Calculated properties

Within ωB97M-V//ωB97X-D3(BJ), gaseous SnH2(PMe3) (name: dihydrido(trimethylphosphine)tin) is found to have a Sn 5p weight in the excess-electron MO of the fragmented anion of 99 % and an RMS orbital radius r$_{rms}$ of the additional electron in the fragmented negative ion of 2.2 Å. Within ωB97M-V//ωB97X-D3(BJ), gaseous SnCl2(AsH3) (name: (arsine)dichlorotin) is found to have a Sn 5p weight in the excess-electron MO of the fragmented anion of 81 %, a Cl 3p weight in the excess-electron MO of the fragmented anion of 9 %, a H 1s weight in the excess-electron MO of the fragmented anion of 4 % and an RMS orbital radius r$_{rms}$ of the additional electron in the fragmented negative ion of 2.2 Å.